Simulation summary

Ta5B2P [Fmmm, #69], neutral vacancy on the tantalum sublattice (9-fold site), relative to the pure elements, supercell of 32 atoms by r²SCAN -> formation energy E_f 4.37 eV
Sc-Cu-In compound ScCuIn [P31m, #157], neutral indium-on-scandium antisite, relative to the pure elements, supercell of 27 atoms by PET-MAD-S 1.6 (machine-learned potential) -> formation energy E_f 1.37 eV
ZrTaS2Te2 [P3m1], neutral Te vacancy (next to 3 Ta), 24-atom cell, from the pure elements by r²SCAN (remark: doubtful: it includes the strain energy of another functional's geometry) -> formation energy E_f 1.38 eV
Sr2PAt [R-3m, #166], neutral astatine-on-strontium antisite, relative to the pure elements, supercell of 28 atoms by WC (remark: doubtful: it includes the strain energy of another functional's geometry) -> formation energy E_f 3.48 eV